DFT results

When the (110) surface of TiIrZn2 (space group F-43m) (film thickness 10.8 Å) is calculated with r2SCAN+SOC (remark: doubtful: the cell's symmetry or starting geometry may have kept it from a lower structure), the E_surf is 1.71 J m⁻². When a neutral Pd vacancy in ZrRhPdAu (space group Pmmm) (32-atom cell, from the pure elements) is calculated with PBEsol, the defect formation energy is 2.26 eV. We ran HSE06 on a gallium substitutional on indium (next to 4 Au and 2 Ni) in NiAu5In4 (space group P-1) (1 out of 12) and found that its DOS near EF (about ±0.4 eV) is 0.320 states/eV per atom. We ran r2SCAN+D3(BJ) on a neutral titanium vacancy defect in ScZrTi2P2 (space group I4mm) (30 atoms per supercell) and found that its DOS near EF (about ±0.4 eV) is 0.688 states/eV per atom. When the (010) surface of NiPS (space group P2_1/c) (film thickness 8.2 Å) is calculated with HSE12s, the calculated energy gap is 0.00 eV. We ran HSE06 on a (110) thin film of Ta4Nb4Mo (thickness ≈ 14 Å, indices referred to the ordered cell) and found that its DOS near EF (about ±0.2 eV) is 0.985 states/eV per atom. When Bi substituting for Te in PdTe2 (space group Pa-3) (1 in 16) is calculated with LDA (remark: doubtful: it includes the strain energy of another functional's geometry), the ΔE_sub is 0.08 eV. We ran HSE06 on AgCuAl2Se4 (space group I-42m) and found that its calculated smallest direct gap is 1.761 eV. When LaZrTe3 (space group C2/m) is calculated with PET-MAD-S 1.6 (machine-learned potential), the volume per atom is 31.8 A^3/atom. When a neutral indium vacancy defect in YInAl2N4 (space group I-4) (40 atoms per supercell) is calculated with TM, the calculated largest energy gap near the Fermi level is 0.967 eV and the calculated energy gap between occupied and unoccupied states is 0.189 eV. We ran r2SCAN on the (010) surface of AgInTiS3 (space group Cmcm) (film thickness 15.1 Å) and found that its EA is 4.37 eV. When a neutral Sc vacancy (9-fold site) in Sc3IrGa3 (space group C2/m) (42-atom cell, from the pure elements) is calculated with HSE06 (remark: doubtful: it includes the strain energy of another functional's geometry), the defect formation energy is 3.49 eV.